Calculated properties

With r²SCAN with HSE06 band edges, we obtain for MoIr3 on AlGaN2(0001) (remark: this method failed its lab check) a Schottky barrier height for electrons of 2.31 eV and a Schottky barrier height for holes of 1.87 eV.
With r²SCAN+rVV10 with HSE06 band edges, we obtain for PdTe2(0001) [P-3m1] deposited on PbO(100) [Pbcm] (remark: this method failed a lab check: a barrier's change between two metals on one substrate) a Schottky barrier height for electrons of 1.73 eV and a Schottky barrier height for holes of 1.17 eV.
With r²SCAN with HSE06 band edges, we obtain for an YSi/Ga2AsSb(110) Schottky contact (remark: this method failed a lab check: a barrier's change between two contacts on one III–V crystal; this method failed a lab check: a barrier's change between two nitrides or other such compounds on Si or Ge) a Schottky barrier height for electrons of 0.14 eV and a Schottky barrier height for holes of 0.27 eV.
Calculations on ZrTe(10-11) [P-6m2] deposited on Nb2O5(100) [C2/c] with r²SCAN+rVV10 with HSE06 band edges (remark: this method failed a lab check: a barrier's change between two metals on one substrate) yield a Schottky barrier height for electrons of 0.24 eV and a Schottky barrier height for holes of 3.86 eV.